Computed values

- Sc6MgCu5 (#65): r2SCAN meta-GGA principal component of the electric field gradient at the magnesium site -0.47 ×10²¹ V/m², asymmetry parameter η of the Mg EFG tensor 0.92, size of the Mg NMR quadrupolar coupling C_Q 2.28 MHz, Mg NQR frequency ν_NQR (highest line) 0.611 MHz
- Y8Te4SeS3 (#166): r²SCAN+rVV10 principal component of the electric field gradient at the selenium site -2.24 ×10²¹ V/m², asymmetry parameter η of the Se EFG tensor 0.00, principal component of the electric field gradient at the sulfur site -0.68 ×10²¹ V/m², asymmetry parameter η of the S EFG tensor 0.48, size of the S NMR quadrupolar coupling C_Q 1.14 MHz, S NQR frequency ν_NQR (highest line) 0.590 MHz
- SrCa2Ti2O7 (P42/mnm): r2SCAN meta-GGA principal component of the electric field gradient at the strontium site -4.11 ×10²¹ V/m², asymmetry parameter η of the Sr EFG tensor 0.60, size of the Sr NMR quadrupolar coupling C_Q 30.3 MHz, Sr NQR frequency ν_NQR (highest line) 4.91 MHz, principal component of the electric field gradient at the calcium site -2.16 ×10²¹ V/m², asymmetry parameter η of the Ca EFG tensor 0.82
- CrFe2Rh2 (C2/c): r2SCAN meta-GGA principal component of the electric field gradient at the chromium site -0.89 ×10²¹ V/m², asymmetry parameter η of the Cr EFG tensor 0.10, size of the Cr NMR quadrupolar coupling C_Q 3.22 MHz, Cr NQR frequency ν_NQR (highest line) 1.61 MHz, principal component of the electric field gradient at the iron site 1.34 ×10²¹ V/m², asymmetry parameter η of the Fe EFG tensor 0.66
- Mn4Co8GeSi3 (R-3m): r2SCAN meta-GGA principal component of the electric field gradient at the germanium site 0.98 ×10²¹ V/m², asymmetry parameter η of the Ge EFG tensor 0.00, size of the Ge NMR quadrupolar coupling C_Q 4.67 MHz, Ge NQR frequency ν_NQR (highest line) 0.778 MHz
- Ca3CrN4 (Pbca): r2SCAN meta-GGA principal component of the electric field gradient at the chromium site -1.47 ×10²¹ V/m², asymmetry parameter η of the Cr EFG tensor 0.78, size of the Cr NMR quadrupolar coupling C_Q 5.32 MHz, Cr NQR frequency ν_NQR (highest line) 2.92 MHz
- Sr6AsP2I3 (C2/m): r²SCAN+rVV10 principal component of the electric field gradient at the arsenic site 3.59 ×10²¹ V/m², asymmetry parameter η of the As EFG tensor 0.01, size of the As NMR quadrupolar coupling C_Q 27.0 MHz, As NQR frequency ν_NQR (highest line) 13.5 MHz, principal component of the electric field gradient at the phosphorus site 1.51 ×10²¹ V/m², asymmetry parameter η of the P EFG tensor 0.00
- Y2Ti2O5Se2 (I4/mmm): r2SCAN meta-GGA principal component of the electric field gradient at the selenium site 3.52 ×10²¹ V/m², asymmetry parameter η of the Se EFG tensor 0.00